DFT results

| Formula | Space group | System | Theory | Remark | Result |
|---|---|---|---|---|---|
| tetragonal Tl₂Hg₂Cd₄Te₇ (thallium mercury cadmium telluride) | P4₂nm | - | r2SCAN+rVV10 | - | volume 35 Å³ per atom |
| cubic NaGa₄PbSb₃ (sodium gallium lead antimonide) | P4̄3m | - | r2SCAN+rVV10 | - | formation energy -0.1 eV per atom |
| Ti4SiAs3 | P-6m2 | - | r2SCAN | - | density 5.36 g/cm³; energy above competing phases 94 meV/atom; cohesive energy 4.90 eV/atom; states at Fermi level 0.56 per eV per atom |
| monoclinic Bi₂CrS₄ (bismuth chromium sulfide) | Pm | - | r2SCAN+rVV10 | - | volume 22 Å³ per atom |
| monoclinic CuVO₄ (copper vanadium oxide) | P2₁/m | - | r2SCAN+U | - | density 4.46 g/cm³ |
| orthorhombic YCoHfN₃ (yttrium cobalt hafnium nitride) | Pmmn | - | r2SCAN | - | largest atomic moment 2.06 μB; magnetisation 0.00 T; size of the spin polarisation at Fermi level 0.00 %; lead of parallel spins over the best other order -55.8 meV per magnetic atom |
| orthorhombic Ba-Sc-Rh-Bi compound Ba₃ScRhBi₄ | Amm2 | no spin | r2SCAN | - | density 7.53 g/cm³; cohesive energy 3.65 eV/atom; states at Fermi level 0.401 per eV per atom |
| hexagonal Co₂NbTe₆ (cobalt niobium telluride) | P6₃/mmc | - | r2SCAN+rVV10 | the magnetic order is undecided | net magnetic moment 0.0 μB per atom |